Computed values

compound	symmetry	case	functional	surface energy [J m⁻²]
monoclinic AuCsClF2 (010)	C2/m	9.8 Å thick film	PBEsol	0.1